At the DFT-r2SCAN level, hexagonal VMo2AlC2 (space group P6_3/mmc, no. 194) shows a bulk resistivity at room temperature of 32 μΩ cm.
At the DFT-PBEsol level, tetragonal Y2HfGa5 (space group I4mm, no. 107) shows a bulk resistivity at room temperature of 47 μΩ cm.
According to DFT-r2SCAN, trigonal ScHfSnN (space group P-3m1, no. 164) has a bulk resistivity at room temperature of 20 μΩ cm.
According to DFT-r2SCAN, SrCaCd2 (space group Fm-3m) (on the lattice of SrCaAg2) has a bulk resistivity at room temperature of 16 μΩ cm.
At the DFT-PBEsol level, tetragonal BaNi2Ga2 (space group I4/mmm, no. 139) shows a bulk resistivity at room temperature of 25 μΩ cm.
At the DFT-r2SCAN level, monoclinic W5Nb3 (space group Pm, no. 6) shows a bulk resistivity at room temperature of 49 μΩ cm.
According to DFT-r2SCAN, hexagonal Ni2InSn (space group P6_3/mmc, no. 194) has a bulk resistivity at room temperature of 8 μΩ cm.
According to DFT-PBEsol, hexagonal YAl2 (space group P6_3/mmc, no. 194) has a bulk resistivity at room temperature of 29 μΩ cm.
At the DFT-PBEsol level, trigonal TiW5 (space group P-3m1, no. 164) shows a bulk resistivity at room temperature of 5 μΩ cm.
According to DFT-r2SCAN, hexagonal TiVAlN (space group P-6m2, no. 187) has a bulk resistivity at room temperature of 44 μΩ cm.
At the DFT-PBEsol level, tetragonal Ni2AuIn (space group P4/mmm, no. 123) shows a bulk resistivity at room temperature of 11 μΩ cm.
At the DFT-PBEsol level, orthorhombic TiWPtAl5 (space group Pmm2, no. 25) shows a bulk resistivity at room temperature of 57 μΩ cm.
According to DFT-r2SCAN, orthorhombic TiIr (space group Pnma, no. 62) has a bulk resistivity at room temperature of 53 μΩ cm.
According to DFT-PBEsol, YHfPt4Ge2 (space group P-6m2) has a bulk resistivity at room temperature of 15 μΩ cm.
According to DFT-PBEsol, trigonal VNb2 (space group P-3m1, no. 164) has a bulk resistivity at room temperature of 31 μΩ cm.
At the DFT-PBEsol level, Cu2GaGe3 (space group P-4m2) shows a bulk resistivity at room temperature of 13 μΩ cm.
At the DFT-r2SCAN level, Ti2InN MAX phase shows a bulk resistivity at room temperature of 34 μΩ cm.
At the DFT-r2SCAN level, tetragonal Ti4RuPd (space group P4/mmm, no. 123) shows a bulk resistivity at room temperature of 21 μΩ cm.
According to DFT-PBEsol, hexagonal MgTa2C (space group P6_3/mmc, no. 194) has a bulk resistivity at room temperature of 35 μΩ cm.
According to DFT-r2SCAN, tetragonal ScAu5 (space group P4/mmm, no. 123) has a bulk resistivity at room temperature of 15 μΩ cm.
At the DFT-r2SCAN level, hexagonal HfZrCSb (space group P6_3mc, no. 186) shows a bulk resistivity at room temperature of 25 μΩ cm.
According to DFT-r2SCAN, Ru4NiAl5 (space group P4/mmm) has a bulk resistivity at room temperature of 11 μΩ cm.
According to DFT-r2SCAN, tetragonal Zn2MgAl2 (space group I4/mmm, no. 139) has a bulk resistivity at room temperature of 8 μΩ cm.
According to DFT-PBEsol, tetragonal LaRhZnGe2 (space group I-4m2, no. 119) has a bulk resistivity at room temperature of 54 μΩ cm.